pyrite FeS$_2$ [Pa$\bar{3}$]
functional: PBE+D3
Fe spin moment: 0.00 μ_B